Simulation summary

crystal & symmetry & system & theory & remark & result \\
\hline
a-In-Ga-O (cation ratio In:Ga = 1:2) & - & O atom (bonded to 3 Ga; 2.88 Å from the defect) at an O vacancy holding two H (charge 0; as two H on metals; the missing O was bonded to 1 In and 2 Ga; nearest metals Ga at 1.9 Å, In at 2.4 Å, In at 3.1 Å, Ga at 3.3 Å and Ga at 3.4 Å) & LAK on r²SCAN geometries & such values missed their lab check; a learned potential made the glass; includes a lasting rearrangement of the glass & quadrupole coupling C_Q of ¹⁷O 5.91 MHz \\
polar orthorhombic (Pca21) Hf0.5Zr0.5O2 with N on 3.12% of the anion sites and compensating vacancies on 1.56% of the O sites & - & (001) film at 0% biaxial strain, one quasi-random Hf16Zr16O61N2 cell, single domain, axis 1 the long one and 3 along the polarization as counted from fluorite & LDA & not checked against measurements & piezoelectric constant e33 -1.26 C/m²; piezoelectric constant e31 -0.97 C/m²; piezoelectric constant e32 -1.34 C/m²; piezoelectric constant e15 -0.11 C/m²; piezoelectric constant e24 0.72 C/m² \\
RuF4 adsorbed on the Al-terminated RuAl(100) surface & - & - & optB88-vdW//rev-vdW-DF2 & the same calculation in rev-vdW-DF2 missed its lab check on binding energies & harmonic free energy of adsorption at 10 Pa (200 °C) -7.11 eV; harmonic free energy of adsorption at 10 Pa (300 °C) -6.81 eV; harmonic free energy of adsorption at 10 Pa (400 °C) -6.51 eV \\
amorphous Ga-Zn oxide (Ga:Zn = 1:2) & - & Zn atom (bonded to 4 O at 1.94 to 2.05 Å), defect-free, quenched sample 1 & HSE06 on r²SCAN geometries & such values missed their lab check; a learned potential made the glass & quadrupole coupling C_Q of ⁶⁷Zn -14.4 MHz \\
gaseous TiF4(NH3) & - & name: amminetetrafluorotitanium & binary-encounter-Bethe (BEB) theory on Hartree-Fock orbitals with an ωB97M-V threshold & not checked against measurements; Hartree-Fock's electronic state may differ from DFT's & electron-impact ionization rate coefficient (Maxwellian electrons, kT = 2 eV) 2.2e-17 m³/s; electron-impact ionization rate coefficient (Maxwellian electrons, kT = 3 eV) 3.5e-16 m³/s; electron-impact ionization rate coefficient (Maxwellian electrons, kT = 5 eV) 4.1e-15 m³/s; electron-impact ionization rate coefficient (Maxwellian electrons, kT = 10 eV) 3.5e-14 m³/s \\
tetragonal-phase (P4mm) PbTiO$_3$(001) with SrO-terminated SrRuO$_3$(001) top and bottom contacts shorted together & - & film: 17 cation layers, termination: TiO$_2$, biaxial strain: -1%, electrodes: SrRuO$_3$ (cubic perovskite) strained to the film, model: abrupt single-domain & spin-polarized r²SCAN+rVV10 on geometries relaxed without spin & the same calculation in r2SCAN+rVV10 missed its lab check; sensitive to spin; carriers spilled into the film in r2SCAN+rVV10, so barriers and fields reflect a pinned band edge, not the interface; includes any change in the interface's bonding & change in the electron barrier on polarization switching (pointing away from the electrode minus toward it) 1.51 eV \\
a single W adatom at a close-packed step of Ag(100) & - & - & r²SCAN+rVV10 & the adatom is metastable, as it's lower once it enters or rearranges the surface & distance to the nearest Ag atom (at the step's foot) 2.77 Å; Bader charge (at the step's foot) 0.32 e; magnitude of its Hirshfeld spin moment (at the step's foot) 3.85 μB \\
gas-phase oxidative addition Ru(C2H5)Cp(CO) + CH3CH2I → Ru(C2H5)2CpI(CO) & - & - & PW6B95-D3(BJ)//ωB97X-D3(BJ) & the same calculation in ωB97M-V missed its lab check on transition metals' reaction enthalpies & reaction enthalpy at 298 K -39.3 kJ/mol \\
carbon-depositing step CHC* → CH* + C* on the (111) face of molybdenum & - & - & r²SCAN+rVV10//rev-vdW-DF2 & not checked against measurements & reaction energy (each species adsorbed separately) 0.49 eV \\
reduced-density amorphous InGaZnO$_4$ (ρ = 5.24 g cm⁻³) & - & Zn atom (bonded to 4 O; 3.36 Å from the defect) at interstitial H (charge -1; as H on metal; nearest metals In at 1.9 Å, In at 2.1 Å, Ga at 3.1 Å, Ga at 3.1 Å and Zn at 3.4 Å) & r2SCAN & such values missed their lab check; a learned potential made the glass; usually not the lowest form at this charge & quadrupole coupling C_Q of ⁶⁷Zn 25.5 MHz; field-gradient asymmetry η 0.74 \\
wurtzite-type GaN with yttrium substituted on 16.7% of the cation sites & - & (0001) thin film under +1% biaxial strain, one quasirandom Ga$_{40}$Y$_8$N$_{48}$ supercell, monodomain state & r2SCAN & not checked against measurements & elastic constant C11 275 GPa; elastic constant C12 120 GPa; elastic constant C13 106 GPa; elastic constant C33 267 GPa; elastic constant C44 81 GPa \\
substitutional nitrogen impurity (N_O) in an amorphous oxide of In and Zn in the atomic ratio 5:1 & - & in place of an O atom that had two Zn neighbors at 1.86 and 1.98 Å and one In neighbor at 2.04 Å & r2SCAN & a learned potential made the glass; not checked against measurements, and a related check on crystals missed; one site in one model; in a larger cell the conduction band may take its electrons & transition level above valence band (+1/-1) 1.00 eV \\
monoclinic HfO2 & P21/c & W on Hf's site, charge 0, spin 1, about C1 symmetry, nucleus: O with 1 W at 2.02 Å and 2 Hf at 2.06 to 2.15 Å, 2.02 Å from the atom with the most spin & HSE06 & - & isotropic ¹⁷O hyperfine coupling a -0.46 MHz; axial ¹⁷O hyperfine coupling b (A∥ = a + 2b) -2.29 MHz; quadrupole coupling eQVzz/h of ¹⁷O -2.34 MHz; field-gradient asymmetry η 0.74; net spin on the atom (in its Voronoi cell) 0.057 electrons; net p spin on the atom (in its PAW sphere) 0.013 electrons \\
gas-phase reaction CH3C(CH2)NH2 → CH2CCH2 + NH3 & - & - & rev-vdW-DF2//PBE0-D3(BJ) & not checked against measurements & reaction enthalpy at 298 K 127.6 kJ/mol \\
amorphous TiO$_2$ film surface with an areal OH density of 4.1/nm² & - & reaction O-H* + Ru(chd)(CO)3 → O-Ru(CO)3(chd·H)* (Ru(chd)(CO)3 = tricarbonyl(1,3-cyclohexadiene)ruthenium), 1.46 nm² slab cell, gas phase at 10 Pa & transition-state theory on r²SCAN+rVV10 & this method missed its lab check on sticking probabilities; one patch of a glass that a learned potential made; the product can fall back, so it assumes a further step that takes 1 s & log10 of the net rate per site in s⁻¹, ignoring competing reactions (150 °C) -5.2; log10 of the net rate per site in s⁻¹, ignoring competing reactions (250 °C) -7.2; log10 of the net rate per site in s⁻¹, ignoring competing reactions (350 °C) -8.5; log10 of the net rate per site in s⁻¹, ignoring competing reactions (450 °C) -9.5 \\
reaction of HBr with GaCl$_2$(SbH$_2$)(H$_2$O) in water to give GaBrCl$_2$(H$_2$O) and SbH$_3$ & - & pure water as a continuum only, non-dissociated solutes at 1 mol/L & LC-ωPBE-D3(BJ)/SMD//B3LYP-D4 & checked against only a few measurements & Gibbs energy of reaction at 25 °C -56.5 kJ/mol \\
electron-impact ion-pair formation from gas-phase GeHI$_3$ giving GeI$_3$⁺ and H⁻ & - & - & PBE0-D3(BJ)//ωB97X-D3(BJ) & not checked against measurements & thermochemical threshold energy at 0 K 9.84 eV \\
amorphous Al$_2$O$_3$ film surface with an areal OH density of 7.2/nm² & - & reaction Mo(CO)6 → Mo(CO)5* + CO at a full inhibitor layer of butanoic acid (bound by nPrCOOH + OH* → C4H7O2* + H2O; 4.5 per nm²), less one molecule per cell,, A = 1.11 nm² per cell & optB88-vdW//r²SCAN+rVV10 & not checked against measurements; an unconfirmed saddle; one patch of a glass that a learned potential made; the reference layer relaxed to a lower form; the slab has a lower form & transition-state energy (relative to the separated reactants) 1.00 eV; activation barrier (from the adsorbed state) 2.10 eV \\
copper (Cu) & Fm$\bar{3}$m & randomly placed Al atoms on Cu sites, mean over directions with stationary atoms, 12.0 defects for every 100 sites of the host lattice & r²SCAN + Kubo-Greenwood on PBEsol geometries & not checked against measurements & residual resistivity 9.3 μΩ cm; residual resistivity per defect concentration 0.77 μΩ cm per % of sites \\
the gas-phase ligand exchange MoCl5 + SiH2Cl2 → MoHCl4 + SiHCl3 & - & - & transition-state theory with Eckart tunneling on ωB97M-V//ωB97X-D3(BJ) (ωB97X-V for some structures) & not checked against measurements & log10 of the rate constant in cm³ molecule⁻¹ s⁻¹ (100 °C, high-pressure limit) -22.1; log10 of the rate constant in cm³ molecule⁻¹ s⁻¹ (200 °C, high-pressure limit) -20.7; log10 of the rate constant in cm³ molecule⁻¹ s⁻¹ (300 °C, high-pressure limit) -19.8; log10 of the rate constant in cm³ molecule⁻¹ s⁻¹ (400 °C, high-pressure limit) -19.1 \\
anatase TiO2 with 4 Sc for Ti and 2 O vacancies in 8 formula units & - & lowest arrangement found, stress-free, space group C2/m, the ideal anatase cell's axes a ≤ b & PBEsol & not checked against measurements; the anatase cell is partly reconstructed & lattice constant a 3.552 Å; lattice constant b 3.939 Å; lattice constant c 10.483 Å; volume per formula unit 35.61 Å³; largest deviation of a cell angle from 90° 13.4 degrees \\
rutile-phase TiO$_2$ containing 4 F in place of O and 1 vacant Ti site per 16 formula units & - & lowest-energy configuration found, zero stress, space group P1 & PBEsol & not checked against measurements & lowest zone-center optical phonon (47-atom cell, no LO-TO splitting) 53 cm-1; highest zone-center optical phonon (47-atom cell, no LO-TO splitting) 848 cm-1 \\
(10$\bar{1}$8)[1$\bar{2}$10] symmetrical tilt boundary in hexagonal close-packed ruthenium & - & - & r²SCAN + Landauer transport & this method missed its lab check & specific resistance 0.689 fΩ m²; mean electron reflection probability 54.2 %; Landauer conductance per area 0.7869 ×10¹⁵ S/m² \\
zinc-blende SiGe & F-43m & vacancy of Ge next to a vacancy of Si, an ordered alloy, charge -3, spin 1/2, about C1 symmetry, nucleus: Si with 3 Ge at 2.48 to 2.60 Å and 1 Si at 2.80 Å, 4.29 Å from the atom with the most spin & HSE06 & sensitive to the k-mesh; rough, as it's sensitive to the k-mesh; the isotropic part lacks core polarization & isotropic ²⁹Si hyperfine coupling a 58.9 MHz; axial ²⁹Si hyperfine coupling b (A∥ = a + 2b) -2.11 MHz \\